Calculated properties

Calculations on the recoil ejection of Ge from the surface of adsorbate-free Si0.5Ge0.5(100) with p(2×2) dimer buckling (kick along the outward normal to the Ge atom, which has 3 Ge-Ge and 1 Ge-Si bonds to the surface and lies 1.50 Å below the highest atom, 1.22 nm² cell at 0 K, one trajectory after a recoil of 9.73 eV) with r2SCAN molecular dynamics yield a maximum restoring force on the Ge atom of 3.23 eV/Å, a Ge height change z − z0 at the peak restoring force of 0.78 Å, a zenith angle of the direction of travel as the ejected Ge clears the surface of 31 °, a lateral kinetic energy of the Ge atom as it clears the surface of 0.27 eV, an instantaneous kinetic energy of the substrate atoms as the Ge breaks clear of 1.12 eV and a largest slab-atom displacement at the moment the ejected Ge comes clear of 1.29 Å.